At the DFT (PBEsol) level, the 8-formula-unit anatase TiO<sub>2</sub> cell containing 2 substitutional Sc_Ti and 2 interstitial H_i (lowest arrangement found, stress-free, space group P-1, the ideal anatase cell's axes a ≤ b) (remark: the same calculation in PBEsol on the r2SCAN+rVV10 structure missed its lab check) shows an optical permittivity along a of 6.11, an optical permittivity along b of 5.55 and an optical permittivity along c of 5.17. According to r2SCAN+rVV10//rev-vdW-DF2, CHNH* dissociation to CNH* and H* on the Mo/N termination of β-Mo<sub>2</sub>N(001) (remark: the same calculation in rev-vdW-DF2 missed its lab check) has an activation barrier from the adsorbed reactant of 0.58 eV. According to r2SCAN on r2SCAN+rVV10 geometries, reacted SiCl2 (inserted into a surface Si-O bond) on amorphous SiO2 with 4.1 OH per nm² (coverage 0.69 per nm²) (remark: one small patch, and a learned potential made the glass; the surface is metastable, as it has a lower form; other products may be lower) has a shift of the vacuum level by the adsorbate (relative to the adsorbate-free surface) of -0.02 eV. According to r2SCAN+rVV10, the reaction Si-H* + SiMe3(NMe2) → Si-NMe2* + SiHMe3 (SiMe3(NMe2) = (dimethylamino)trimethylsilane) on Si(100)-(2×1) with one Si–NH<sub>2</sub> and one Si–H per dimer and all Si–NH<sub>2</sub> sites along the same edge of the row (1.18 nm² cell) (remark: not checked against measurements) has a reaction energy (from the separated reactants to the adsorbed products) of -0.24 eV, a reaction energy (from the separated reactants to the separated products) of 0.07 eV and a desorption energy of the gaseous product of 0.30 eV. According to ωB97M(2)//PBE0-D3(BJ), the gas-phase reaction Hf(N(CH3)2)4 → Hf(N(CH3)2)3 + N(CH3)2 (remark: not checked against measurements) has a reaction enthalpy at 298 K of 397.7 kJ/mol. According to ωB97M-V//ωB97X-D3(BJ), the gas-phase dissociation TeCl(OMe)⁺ → TeCl + OCH3⁺ (rearranged) (remark: not checked against measurements) has a dissociation energy at 0 K of 0.96 eV. At the HSE06 on r2SCAN geometries level, a Zn atom (bonded to 4 O; to 5 O without the defect; 3.08 Å from the defect) at interstitial H (charge -1; as a hydroxyl; nearest metals In at 2.5 Å, In at 2.6 Å, Zn at 2.6 Å, Zn at 2.8 Å and In at 2.9 Å) in amorphous multicomponent oxide with In, Ga and Zn cations in a mole ratio of 1:1:2 (remark: such values missed their lab check; a learned potential made the glass; metals trap two of the electrons, and in HSE06 such forms are almost never as stable as charge +1) shows a quadrupole coupling C_Q of ⁶⁷Zn of 14.0 MHz. According to r2SCAN meta-GGA, an O atom (bonded to 1 In and 3 Zn; 3.07 Å from the defect) at an O vacancy holding one H (charge -1; as H on metal; the missing O was bonded to 2 In, 1 Ga and 1 Zn; nearest metals In at 2.1 Å, Zn at 2.1 Å, Ga at 2.1 Å, In at 2.2 Å and Zn at 3.3 Å) in amorphous multicomponent oxide with In, Ga and Zn cations in a mole ratio of 2:1:3 (remark: not checked against measurements; a learned potential made the glass; metals trap two of the electrons, and in HSE06 such forms are almost never as stable as charge +1; includes a lasting rearrangement of the glass; without the cell's charged background, about 0.2 eV higher per unit of positive charge; with the core hole its sign may differ) has an initial-state O 1s binding-energy shift (relative to its element's mean in the defect-free film) of 0.51 eV and an initial-state O 1s binding-energy shift (relative to the same atom without the defect) of 0.02 eV. According to r2SCAN ΔSCF on r2SCAN+rVV10 geometries, a C atom (in C5H9O2; bonded to 2 C and O) of reacted acetylacetone (enol) (turned into C5H9O2 (with H from the slab, on Si)) on Si<sub>0.5</sub>Ge<sub>0.5</sub>(100)-(2×1) slab whose dimer atoms each carry one H (coverage 0.82 per nm²) (remark: one random arrangement of the alloy; other products may be lower) has a core-level C 1s binding energy (from the vacuum level of the adsorbate-free surface, calibrated to one measured line) of 290.66 eV. According to ωB97X-D3(BJ), the homogeneous gas reaction in which Ni(CO)<sub>3</sub> oxidatively adds CH<sub>3</sub>OH to afford NiH(CH<sub>3</sub>O)(CO)<sub>3</sub> has an activation entropy at 298 K and 1 bar (from separated reactants, singlet path) of -144.2 J/(mol K) and a zero-point contribution to the activation enthalpy (from separated reactants, singlet path) of -9.3 kJ/mol. At the r2SCAN+rVV10//rev-vdW-DF2 level, the reaction CHCCHC* → CCHCC* + H* on Ru(10-15) (remark: not checked against measurements) shows a reaction energy (each species adsorbed separately) of -0.13 eV. According to RPBE//rev-vdW-DF2, CO adlayer on the Mo(321) surface (1.11 nm² cell) has a mean adsorption energy per adsorbate (negative if bound) (16.2 per nm²) of -0.87 eV. At the r2SCAN+rVV10//rev-vdW-DF2 level, adsorbed SiHCl<sub>2</sub> on the Si-terminated (111) surface of CoSi<sub>2</sub> at a preadsorbed Si coverage of 16.1 atoms nm⁻² (1.12 nm² cell) (remark: the same calculation in rev-vdW-DF2 missed its lab check on clean surfaces) shows a formation energy (against HCl(g), SiH4(g) and H2(g)) of -2.51 eV and a change in adsorption energy from the clean surface (positive if weaker) of 0.29 eV. At the LC-ωPBE-D3(BJ)/SMD//B3LYP-D4 with no outer waters level, the aqueous conversion of [Ru(C2O4)(H2O)4]⁺ (octahedral, doublet, ligand bound by 2 carboxyl O) to [Ru(C2HO4)(OH)(H2O)4]⁺ (octahedral, doublet, ligand bound by 1 carboxyl O, protonated at carboxyl O) (balanced by liquid water; ligand, in any protonation state: oxalate) (remark: not checked against measurements) shows a standard Gibbs energy change at 25 °C of 33.1 kJ/mol. According to DFT (PBEsol), the N<sub>Ge</sub>-P<sub>Ge</sub> associate in diamond-cubic Ge (Fd-3m) (at the measured lattice, charge 0, C3v symmetry, local vibrational mode: the 3rd highest of 3) has a harmonic wavenumber (64-site cell, one k-point) of 295 cm-1. At the DFT-LDA level, wurtzite AlN with Zn on 8.33% of the cation sites and Ti on 8.33% of the cation sites ((0001) film at +1% biaxial strain, one quasi-random Al40Zn4Ti4N48 cell) (remark: not checked against measurements) shows a lattice constant a of 3.151 Å and a lattice constant c of 4.912 Å. According to r2SCAN+rVV10, Al-substituted rutile TiO<sub>2</sub> (16-f.u. supercell, 2 Al_Ti, 1 oxygen vacancy) (one quasi-random cell, stress-free, space group Cm, the ideal rutile cell's axes a ≤ b) (remark: this method missed its lab check; the cell is polar, so this may be a frozen ferroelectric's response; undoped rutile TiO2 comes out much too soft) has a soft-mode frequency along a of 60 cm-1, a soft-mode frequency along b of 60 cm-1, a soft-mode frequency along c of 81 cm-1, a soft-mode share of the ionic permittivity along a of 0.62, a soft-mode share of the ionic permittivity along b of 0.62 and a soft-mode share of the ionic permittivity along c of 0.27. According to HSE06 on r2SCAN geometries, a Ga atom (bonded to 5 O at 1.88 to 1.94 Å) in amorphous ternary oxide containing indium and gallium in a mole ratio of 1 to 1 (defect-free, quenched sample 3) (remark: such values missed their lab check; a learned potential made the glass) has a quadrupole coupling C_Q of ⁷¹Ga of 9.4 MHz. At the ωB97M-V/SMD//B3LYP-D4 level, the aqueous cleavage of the Si-Ge bond of SiH(GeH3)(OH)-GeH3 (a cluster model of SiGe) by water (3 further explicit waters, in pure water, direct path with no adduct) (remark: this method missed its lab check; in ωB97M-V/SMD it lies below a neighboring minimum, so is no barrier from that side) shows a Gibbs energy of the second transition state relative to the separated reactants (H transfer, 25 °C) of 58.6 kJ/mol. According to a collision-limit estimate on PBE0-D3(BJ), the gas-phase reaction [Zn(NiPr2)2]2 → 2 Zn(NiPr2)2 (remark: not checked against measurements; at the collision or kT/h limit) has a log10 of an upper bound on the high-pressure rate constant in s⁻¹ (200 °C) of 13.0. At the r2SCAN-D4//ωB97X-D3(BJ) level, the insertion reaction PtCl2(CO)2 + SiF2 → Pt(SiClF2)Cl(CO)2 in the gas phase (remark: the same calculation in ωB97M-V missed its lab check on transition metals' reaction enthalpies) shows a reaction enthalpy at 298 K of -274.4 kJ/mol. According to r2SCAN ΔSCF on r2SCAN+rVV10 geometries, a C atom (bonded to 3 H and C; one of 2 alike) of intact adsorbed AlMe2(OiPr) on HfO<sub>2</sub> (amorphous, 6.7 surface OH per nm²) (coverage 0.84 per nm²) (remark: not checked against measurements; one small patch, and a learned potential made the glass) has a core-level C 1s binding-energy shift (relative to C bonded to 3 H and C in gaseous AlMe2(OiPr)) of -1.07 eV, an initial-state part of the C 1s shift (relative to C bonded to 3 H and C in gaseous AlMe2(OiPr)) of 0.16 eV and a final-state (screening) part of the C 1s shift (relative to C bonded to 3 H and C in gaseous AlMe2(OiPr)) of -1.23 eV. At the ωB97M-V//ωB97X-D3(BJ) level, gaseous Mo(MeCp)(CO)2⁺ (cation of: dicarbonyl(methylcyclopentadienyl)molybdenum) (remark: a ground state's spin is unsure) shows a ground-state spin multiplicity of 3. At the CCSD(T)//ωB97X-D3(BJ) level, the gas-phase dissociation GaHFCl → GaHF + Cl (remark: not checked against measurements) shows a bond dissociation energy at 0 K of 4.37 eV. At the harmonic transition-state theory on r2SCAN+rVV10//rev-vdW-DF2 level, the reaction dmap* → CH3CHCH2N(CH3)CH3* + O* on Al-terminated θ-CuAl2(001) (dmap: 1-dimethylamino-2-propoxide) (remark: the same calculation in rev-vdW-DF2 missed its lab check on barriers; a structure isn't fully relaxed) shows a log10 of the forward rate constant in s⁻¹ (200 °C) of 2.4, a log10 of the forward rate constant in s⁻¹ (300 °C) of 4.3, a log10 of the forward rate constant in s⁻¹ (400 °C) of 5.8 and a log10 of the backward rate constant in s⁻¹ (300 °C, per site at unit coverages) of -6.7. According to r2SCAN+rVV10//rev-vdW-DF2, CH<sub>2</sub>CN(a) → CH<sub>2</sub>(a) + CN(a) at the Si-terminated TaSi<sub>2</sub>(10-12) surface (remark: the same calculation in rev-vdW-DF2 missed its lab check; the surface itself rearranges) has an activation barrier from the adsorbed reactant of 0.33 eV. At the transition-state theory on r2SCAN+rVV10 level, the reaction Ru(chd)(CO)3 → RuC8H7O2* + H* + CO* (in which further bonds part too; Ru(chd)(CO)3 = tricarbonyl(1,3-cyclohexadiene)ruthenium) on bare Cu(111) (0.88 nm² cell, gas at 10 Pa) (remark: this method missed its lab check on sticking probabilities; a lower, reacted state exists; other bonds change too; with estimated vibrations) shows a log10 of the reverse rate constant in s⁻¹ (250 °C) of -1.5. At the non-spin-polarized r2SCAN+rVV10//rev-vdW-DF2 in VASP level, cleavage of adsorbed AlH(CH<sub>3</sub>) into adsorbed Al(CH<sub>3</sub>) and H on CoAl(110) (remark: the same calculation in rev-vdW-DF2 missed its lab check; these minima needn't be the lowest) shows a forward barrier from the local minimum just before the transition state of 0.035 eV and a reverse barrier from the local minimum just after the transition state of 0.129 eV. At the LAK on r2SCAN geometries level, a Zn atom (bonded to 4 O; 2.29 Å from the defect) at an O vacancy (charge +2; the missing O was bonded to 1 Ga and 3 Zn; nearest metals Ga at 2.1 Å, Zn at 2.2 Å, Zn at 2.3 Å, Zn at 2.7 Å and Zn at 3.2 Å) in amorphous multicomponent oxide with In, Ga and Zn cations in a mole ratio of 2:1:2 (remark: such values missed their lab check; a learned potential made the glass; includes a lasting rearrangement of the glass) shows a quadrupole coupling C_Q of ⁶⁷Zn of 16.1 MHz. According to r2SCAN meta-GGA, Si<sub>3</sub>Ge in the P-4m2 structure with 3.12% substitution of Ge by As (3.8×10²⁰ cm⁻³) (ordered alloy, periodic array of neutral dopants, at the undoped r2SCAN lattice, no spin-orbit coupling) (remark: the same calculation in HSE06 missed its lab check) has a calculated change in the band gap (undoped host with as many electrons in jellium) of 0.000 eV. At the HSE06 ΔSCF on r2SCAN+rVV10 geometries level, a Mg atom (bonded to 2 C, and to 2 O of the surface) of intact adsorbed MgCp2 on pristine surface of amorphous InGaZnO<sub>4</sub> (coverage 0.86 per nm²) (remark: its lab check passed, but had no case like this; one small patch, and a learned potential made the glass; partly dissociated, with a bond stretched by over 18%; its calibration, in a metal, may not carry over; at best metastable, as a reacted form is lower) shows a core-level Mg 2p3/2 binding energy (from the vacuum level of the adsorbate-free surface, calibrated to one measured line) of 56.30 eV. At the CCSD(T)//ωB97X-D3(BJ) level, the gas-phase ion-pair formation e⁻ + GeF(NH2)3 → GeF(NH2)2⁺ + NH2⁻ + e⁻ (remark: not checked against measurements) shows a thermochemical threshold energy at 0 K of 10.21 eV.